First-principles data

AsBa2BiCd [Cmc21, no. 36] / r2SCAN+rVV10 / field gradient Vzz (As): -14.6 ×10²¹ V/m² / field gradient's asymmetry (As): 0.71 / quadrupole coupling size (As): 110 MHz / highest NQR line (As): 59.5 MHz
Ag2NiZn3 [Cmmm, no. 65] / r²SCAN / permittivity at 633 nm (ε1): -7.7 / permittivity at 633 nm (ε2): 8.0
Ga3PtSr2 [P63/mmc, no. 194] / r²SCAN / permittivity at 633 nm (ε1): -3.1 / permittivity at 633 nm (ε2): 16
Ag2Sc7Te2 [Imm2, no. 44] / r²SCAN / states at the Fermi level per eV per atom of its element (Sc 3d): 1.01 / states at the Fermi level per eV per atom of its element (Ag 4d): 0.062 / states at the Fermi level per eV per atom of its element (Te 5s): 0.007 / states at the Fermi level per eV per atom of its element (Te 5p): 0.036
Hf4TiZn [P4/mmm] / r²SCAN / states at the Fermi level per eV per atom of its element (Hf 5d): 0.74 / states at the Fermi level per eV per atom of its element (Ti 3d): 0.97 / states at the Fermi level per eV per atom of its element (Zn 3d): 0.013
As2CuNp [P4/nmm, no. 129] / r²SCAN / plasma frequency: 3.38 eV / rms Fermi velocity: 4.91 ×10⁵ m/s / resistivity times mean free path: 23.3 ×10⁻¹⁶ Ω m² / lowest plasma frequency: 0.79 eV / highest plasma frequency: 4.10 eV / resistivity times mean free path along best axis: 15.9 ×10⁻¹⁶ Ω m²
Ca3MgN6Pa2 [C2/m, no. 12] / r2SCAN + spin-orbit coupling / valence spin splitting: 0.00 meV / valence spin splitting coefficient α: 0.00 eV Å / conduction spin splitting: 0.00 meV / conduction spin splitting coefficient α: 0.00 eV Å
ordered K1.5Na0.5ZrTe3 [C2/m, no. 12] / r2SCAN+rVV10 / elastic constant (C44): 21.0 GPa / elastic constant (C55): 20.6 GPa / elastic constant (C66): 18.6 GPa / elastic constant (C15): -7.3 GPa / elastic constant (C25): 8.0 GPa / elastic constant (C35): 1.0 GPa
BiF3IRb [C2/m, no. 12] / r²SCAN / mean Bader basin volume (Rb): 26.9 Å³ / mean Bader basin volume (Bi): 19.9 Å³ / mean Bader basin volume (I): 50.1 Å³ / mean Bader basin volume (F): 16.1 Å³
Ca2PtIn3 [P63/mmc] / r²SCAN / permittivity at 633 nm (ε1): -4.5 / permittivity at 633 nm (ε2): 20
barium ditelluride [I4/mcm, no. 140] / r2SCAN + spin-orbit coupling / valence spin splitting: 0.00 meV / valence spin splitting coefficient α: 0.00 eV Å / conduction spin splitting: 0.00 meV / conduction spin splitting coefficient α: 0.00 eV Å
RbMnNpO6 [P312] / r2SCAN+U / sizes of spin moments (with spin-orbit coupling, Mn): 2.57 μB / net spin moment (with spin-orbit coupling): 3.00 μB per formula unit
AuPuRh2 [P4/mmm, no. 123] / r²SCAN / states at Fermi level with spin-orbit coupling: 0.82 per eV per atom
NiTi2Zn3 [P6/mmm, no. 191] / r²SCAN / calculated band gap: 0.00 eV
Rb2MgCl4 [I4/mmm] / r2SCAN + spin-orbit coupling / valence spin splitting: 0.00 meV / valence spin splitting coefficient α: 0.00 eV Å / conduction spin splitting: 0.00 meV / conduction spin splitting coefficient α: 0.00 eV Å
Ga2MnTi5 [I4/mmm, no. 139] / r²SCAN / electrons per atom (filled shells, Ti 3d): 2.9 / band centre from the Fermi level (filled shells, Ti 3d): -1.55 eV / electrons per atom (filled shells, Mn 3d): 5.8 / band centre from the Fermi level (filled shells, Mn 3d): -1.86 eV / electrons per atom (filled shells, Ga 4s): 1.2 / band centre from the Fermi level (filled shells, Ga 4s): -6.89 eV
CsLaSe4Si [P21, no. 4] / r2SCAN+rVV10 / field gradient Vzz (Cs): 5.67 ×10²¹ V/m² / field gradient's asymmetry (Cs): 0.42 / quadrupole coupling size (Cs): 0.470 MHz / highest NQR line (Cs): 0.099 MHz / field gradient Vzz (La): -6.99 ×10²¹ V/m² / field gradient's asymmetry (La): 0.51
CsCuLa2Se3Te [Cmcm, no. 63] / r2SCAN+rVV10 / nearest neighbours (Cu–Se): 2.47 Å / nearest neighbours (La–Se): 2.90 Å / nearest neighbours (La–Te): 3.26 Å / nearest neighbours (Cs–Se): 3.60 Å
lead titanate [R-3c, no. 167] / r²SCAN / mean electron mass: 0.77 electron masses
Ge4Ir3Rh [Pm, no. 6] / r²SCAN (remark: metallic, and in good metals electrons carry most of the heat) / bulk over shear modulus: 2.68 / longitudinal sound speed: 4.55 km/s / transverse sound speed: 2.27 km/s / mean sound speed: 2.55 km/s / Debye temperature: 304 K / minimum lattice thermal conductivity: 0.81 W/(m K)
Sr2Rh3PtSb4 [P-4m2] / r²SCAN / resistivity times mean free path along worst axis: 46.3 ×10⁻¹⁶ Ω m²
BeH5K3 [I4/mcm, no. 140] / r²SCAN / distance to the next valence band: 0.64 eV
ordered CsSr0.5Ca0.5As [P-4m2, no. 115] / r2SCAN+rVV10 / electrons per atom (filled shells, Cs 5p): 6.0 / band centre from the valence band top (filled shells, Cs 5p): -9.34 eV / electrons per atom (filled shells, As 4s): 1.8 / band centre from the valence band top (filled shells, As 4s): -8.58 eV / electrons per atom (filled shells, As 4p): 4.9 / band centre from the valence band top (filled shells, As 4p): -0.55 eV
Co6FeMn5 [Cmmm, no. 65] / r²SCAN / elastic constant (C44): 132 GPa / elastic constant (C55): 134 GPa / elastic constant (C66): 89.2 GPa